DFT (r2SCAN) predicts that Sn2BiScSe2S3 in Cm (+1.2% biaxial strain in the (001) plane) has a mean electron mass of 0.22 m_e.
TASK gives Al₆In₂Sb₅As₃ in P3m1 an onset of strong absorption (10 per μm) of 3.030 eV, a reflectance at 589 nm of 27.39 %, a refractive index at 589 nm of 3.193, an extinction coefficient at 589 nm of 0.081, a refractive index at 193 nm of 1.396 and an extinction coefficient at 193 nm of 2.630.
DFT (r2SCAN) predicts that AlInV₄C₂ in P6̄m2 (external pressure of 6 GPa) has a volume of 12.2 Å³/atom.
PET-OMat-S (machine-learned potential) gives NbHf₃N in Pm3̄m (remark: without LO-TO splitting) a top optical phonon of 517 cm-1.
PET-OMat-S (machine-learned potential) predicts that In₄AuAgLa₂ in Amm2 has a volume of 25.4 Å³/atom.
PET-OMAD-S (machine-learned potential) gives Ir₂GeB₂ in I4/mmm an elastic constant C11 of 219.0 GPa, an elastic constant C12 of 305.4 GPa, an elastic constant C13 of 188.3 GPa, an elastic constant C33 of 358.0 GPa and an elastic constant C44 of 121.7 GPa.
BEEF-vdW gives Cd₃Au₂Ca₂ in C2/m an energy of formation of -0.51 eV/atom.
DFT (r2SCAN) predicts that Co4Ru5 in I4/mmm (+2% uniaxial strain along [110]) has a density of states within about 0.2 eV of the Fermi level of 1.192 states/eV per atom, an energy relative to the unstrained cell of 5.088 meV/atom and a uniaxial stress, positive in tension of 6.828 GPa.
BLYP predicts that Sn₂Y in P6/mmm has a volume of 29.2 Å³/atom.
DFT-PBEsol predicts that AlHfCN in P3m1 has a computed band gap of 0.00 eV.
B1WC gives SnMgSe₂ in C2/m a computed band gap of 0.73 eV.
CHGNet 0.3.0 (machine-learned potential) predicts that TaLaSbO₆ in P312 (at the lattice parameters of LaRuSbO₆) has a bulk modulus of 126 GPa.